First-principles data

(110) chalcopyrite MgSnAs2 surface, t_film = 10.8 Å; r2SCAN; nearest-neighbor distance averaged over all atoms: 2.585 Å; vertical distance between the film's topmost and bottommost nuclei: 9.358 Å; shortest interatomic distance d_min: 2.491 Å
PbSnO3 (Cmcm), (110) surface, 12.4 Å film; r2SCAN; nearest-neighbor distance averaged over all atoms: 2.102 Å; vertical distance between the film's topmost and bottommost nuclei: 11.27 Å; shortest interatomic distance d_min: 1.963 Å
SnGeNBr, atomically thin sheet; PBE; nearest-neighbor distance averaged over all atoms: 2.229 Å; geometric thickness (center to center of the outermost atoms): 8.136 Å; a: 3.655 Å; unit-cell parameter b: 4.646 Å; mean shortest distance from Sn to any other atom: 2.259 Å
GeIn2Te4 (R-3m, no. 166), atomically thin sheet, thickness of 2 layers; r²SCAN+rVV10; nearest-neighbor distance averaged over all atoms: 2.905 Å; geometric thickness (center to center of the outermost atoms): 23.94 Å; average layer spacing d_avg: 13.60 Å
(100) NbW2 surface (I4/mmm, no. 139), t_film = 8.0 Å; PBE; nearest-neighbor distance averaged over all atoms: 2.669 Å; vertical distance between the film's topmost and bottommost nuclei: 6.551 Å; shortest interatomic distance d_min: 2.552 Å
(11-20) BAlAsSb surface (P3m1, no. 156), t_film = 3.8 Å; PBEsol; nearest-neighbor distance averaged over all atoms: 2.157 Å; vertical distance between the film's topmost and bottommost nuclei: 2.952 Å; shortest interatomic distance d_min: 1.967 Å
(10-10) TiMoN2 surface (P-3m1, no. 164), t_film = 7.3 Å; LDA; nearest-neighbor distance averaged over all atoms: 2.057 Å; vertical distance between the film's topmost and bottommost nuclei: 6.068 Å; shortest interatomic distance d_min: 1.972 Å
(11-20) VBC surface (P-6m2, no. 187), t_film = 6.9 Å; LDA; nearest-neighbor distance averaged over all atoms: 1.791 Å; vertical distance between the film's topmost and bottommost nuclei: 5.629 Å; shortest interatomic distance d_min: 1.544 Å
(110) AuIn4 surface (Ccce, no. 68), t_film = 11.4 Å; PBE; nearest-neighbor distance averaged over all atoms: 2.845 Å; vertical distance between the film's topmost and bottommost nuclei: 10.54 Å; shortest interatomic distance d_min: 2.802 Å
BiSbSe2Te (C2/m, no. 12), atomically thin sheet, 1 ML; PBE+D3(BJ); nearest-neighbor distance averaged over all atoms: 2.880 Å; geometric thickness (center to center of the outermost atoms): 7.286 Å; a: 4.140 Å; unit-cell parameter b: 7.186 Å
(100) Mn2AlAs surface (P2_1, no. 4), t_film = 14.1 Å; PBE; nearest-neighbor distance averaged over all atoms: 2.418 Å; vertical distance between the film's topmost and bottommost nuclei: 13.40 Å; shortest interatomic distance d_min: 2.351 Å
CdI2-type germanium diiodide, atomically thin sheet, thickness of 2 layers; rev-vdW-DF2; nearest-neighbor distance averaged over all atoms: 3.017 Å; geometric thickness (center to center of the outermost atoms): 10.40 Å; average layer spacing d_avg: 6.874 Å
Li2CuAlAs2 (R3m), (11-20) surface, 8.3 Å film; PBEsol; nearest-neighbor distance averaged over all atoms: 2.438 Å; vertical distance between the film's topmost and bottommost nuclei: 6.899 Å; shortest interatomic distance d_min: 2.364 Å
(11-20) In2CS surface (P3m1, no. 156), t_film = 3.8 Å; PBEsol; nearest-neighbor distance averaged over all atoms: 2.194 Å; vertical distance between the film's topmost and bottommost nuclei: 2.180 Å; shortest interatomic distance d_min: 2.101 Å
(11-20) TaNbC2 surface (P-6m2, no. 187), t_film = 9.2 Å; LDA; nearest-neighbor distance averaged over all atoms: 2.071 Å; vertical distance between the film's topmost and bottommost nuclei: 7.872 Å; shortest interatomic distance d_min: 2.005 Å
(11-20) WC-type tantalum mononitride surface, t_film = 10.3 Å; PBE; nearest-neighbor distance averaged over all atoms: 2.172 Å; vertical distance between the film's topmost and bottommost nuclei: 8.672 Å; shortest interatomic distance d_min: 2.063 Å